DFT results

orthorhombic Na2S5(110) deposited on tetragonal AlInAs2(112) [zincblende (110)] by r²SCAN+rVV10 → interface separation energy 0.57 J/m², shortest interatomic distance across the interface 2.20 angstrom, interface dipole -1.26 eV
ScPt3 on InGaP2(001) by DFT (r2SCAN) → interfacial energy σ 0.20 J/m²